DFT results

* Y2Cr2O7 (space group Fd-3m): r2SCAN mass density 5.33 g/cm^3, energy relative to the most stable decomposition products 38 meV/atom, cohesive energy E$_c$ 6.16 eV atom⁻¹
* pyrochlore lutetium titanate: r²SCAN+U mass density 7.39 g/cm^3, energy relative to the most stable decomposition products 11 meV/atom; vs measured: density 7290 kg/m³